DFT results

(001) orthorhombic perovskite ZnGeO₃ surface, thickness t = 5.0 Å by r2SCAN -> electron affinity χ 4.75 eV
(010) Hg₃Zn₂Se₂Te₃ surface (Cm), thickness t = 8.7 Å by PBEsol -> electron affinity χ 4.18 eV
(010) Pb₂SeTe surface (C2/m), thickness t = 17.8 Å by BEEF-vdW -> electron affinity χ 4.12 eV
BiIn₃Te₆, ultrathin sheet by HISS -> electron affinity χ 4.26 eV
(110) Pb₃Sn₃SeTe₅ surface (P2/m), thickness t = 11.6 Å by r2SCAN -> electron affinity χ 4.03 eV
(001) GdS₂ surface (P2₁/c), thickness t = 3.9 Å by PBEsol+SOC -> electron affinity χ 4.57 eV
NaCaCoH6 (F-43m), (110) surface, 7.3 Å film by HSE06 -> electron affinity χ 2.06 eV
(11-20) In₃Al₂N₂P₃ surface (R3m), thickness t = 5.7 Å by rMS-RPBEl -> electron affinity χ 4.24 eV
BiGaO3 (Pnma), (100) surface, 8.4 Å film by HSE06 -> electron affinity χ 2.69 eV
(110) Cu₂CdSiS₂Te₂ surface (Fmm2), thickness t = 11.5 Å by HSE06 -> electron affinity χ 3.77 eV
LaNiBi (F-43m), (110) surface, 9.4 Å film by BLYP -> electron affinity χ 2.80 eV
(11-20) Rb₂K₂CdP₂ surface (R-3m), thickness t = 14.5 Å by SG4 -> electron affinity χ 2.08 eV
HfNAt, P at the N position in a sheet, sublattice concentration 1/8 by r2SCAN (remark: doubtful) -> electron affinity χ 3.91 eV
HfSnS3Se (Imm2), (110) surface, 10.4 Å film by r2SCAN -> electron affinity χ 5.09 eV
HfTiS₄ (C2/m), ultrathin sheet, number of layers: 2 by SCAN+rVV10 -> electron affinity χ 5.71 eV
CdO, (110) thin film, thickness ≈ 11 Å by HSE03 (remark: doubtful: this k-mesh is coarse for a metal) -> electron affinity χ 4.21 eV
(11-20) ZnHfN₂ surface (P3m1), thickness t = 6.5 Å by r2SCAN -> electron affinity χ 2.10 eV
MnCr₂O₈, neutral Mn antisite on the Cr site in a sheet, supercell of 33 atoms by HSE06 -> electron affinity χ 7.38 eV
PtSSe (C2/m), sheet, 2 layers by rVV10 -> electron affinity χ 4.91 eV
HgZn3STe3 (Amm2), (010) surface, 17.0 Å film by HISS -> electron affinity χ 4.67 eV
(100) CdHg₄Se₂Te₃ surface (I-4m2), thickness t = 6.8 Å by PBEsol -> electron affinity χ 4.47 eV
Sc3AlN4 (Pmmn), (001) surface, 12.3 Å film by vdW-DF-C09 -> electron affinity χ 2.54 eV
PtSe₂ (R-3m), ultrathin sheet, number of layers: 3 by r2SCAN+D3(BJ) -> electron affinity χ 4.65 eV
BaZnGe, (11-20) thin film, t ≈ 9 Å, outermost Ba atoms replaced with Sr by optB88-vdW -> electron affinity χ 3.08 eV
(100) Cd₅S₂Se₃ surface (C2), thickness t = 4.7 Å by HSE06 -> electron affinity χ 4.14 eV
(110) zinc-blende BAs surface, thickness t = 6.8 Å by PBEsol -> electron affinity χ 4.89 eV
VNICl₃ (P-1), ultrathin sheet, 1-layer by r2SCAN+rVV10 -> electron affinity χ 5.43 eV
ZrSe₂Br₂ (P-1), ultrathin sheet, number of layers: 2 by HSE06+D3 -> electron affinity χ 4.17 eV
In₂Ga₂Se₅Te (Cm), ultrathin sheet, number of layers: 2 by r2SCAN+D4 (remark: doubtful) -> electron affinity χ 5.95 eV
Cu2SiS3 (Imm2), (010) surface, 10.8 Å film by r2SCAN+D4 -> electron affinity χ 4.17 eV
(001) CsZnBr₃ surface (C2/m), thickness t = 11.6 Å by LDA -> electron affinity χ 2.12 eV
KCdAs (P4/nmm), (100) surface, 6.8 Å film by HSE06 -> electron affinity χ 2.94 eV